Computed values

r2SCAN+SOC run on InZr4 in I4/m finished: DOS within ~0.4 eV of EF = 1.070 states/eV per atom
DFT (PBEsol) run on CoIrMo2Ru2Si6 in Fmm2 finished: DOS within ~0.4 eV of EF = 0.452 states/eV per atom, shear modulus (VRH average) = 40.55 GPa, Hill-averaged Young's modulus = 114.2 GPa, maximum zone-centre vibrational frequency of the computational cell = 377.8 cm⁻¹, ΔE_mix vs. Pmm2 MoRuCoSi3 and Pmm2 MoRuIrSi3 = -0.014 meV atom⁻¹, polycrystalline Poisson's ratio ν (Hill average) = 0.408
BEEF-vdW run on hcp Ag in P63/mmc finished: DOS within ~0.4 eV of EF = 0.280 states/eV per atom, maximum zone-centre vibrational frequency of the computational cell = 151.1 cm⁻¹, orientationally averaged unscreened plasma frequency = 8.863 eV, ħω_p,ab = 8.860 eV, ωp ∥ c = 8.870 eV, ρ0λ averaged over transport directions = 8.850 10⁻¹⁶ Ω m² [expt.: Ag (Fm-3m): plasma energy = 9 eV (approximate, Drude plasma energy); Ag (phase not stated): plasma energy = 9.01 eV (Drude fit to measurements, epsilon infinity taken as 1)]
AM05 run on Ag2AuSn in C2/m finished: DOS within ~0.4 eV of EF = 0.306 states/eV per atom
DFT (PBEsol) run on CuTi2Zn in Cmmm finished: DOS within ~0.4 eV of EF = 1.091 states/eV per atom, spin polarization near EF = -7.41 %, maximum zone-centre vibrational frequency of the computational cell = 271.4 cm⁻¹, max. atomic spin moment ms = 0.291 μ_B
BEEF-vdW run on hexagonal B2Ta finished: DOS within ~0.4 eV of EF = 0.349 states/eV per atom, orientationally averaged unscreened plasma frequency = 8.981 eV, ħω_p,ab = 8.837 eV, ωp ∥ c = 9.262 eV, ρ0λ averaged over transport directions = 5.830 10⁻¹⁶ Ω m², bulk resistivity × MFP, basal plane = 5.952 10⁻¹⁶ Ω m²
DFT (PBEsol) run on CrMn3Nb2 in P4/mmm finished: DOS within ~0.4 eV of EF = 1.157 states/eV per atom, maximum zone-centre vibrational frequency of the computational cell = 299.4 cm⁻¹
DFT (PBEsol) run on Fe2Pd2ScZr3 in I4mm finished: DOS within ~0.4 eV of EF = 0.803 states/eV per atom, spin polarization near EF = 12.77 %, shear modulus (VRH average) = 39.21 GPa, Hill-averaged Young's modulus = 107.8 GPa, maximum zone-centre vibrational frequency of the computational cell = 258.2 cm⁻¹, max. atomic spin moment ms = 0.916 μ_B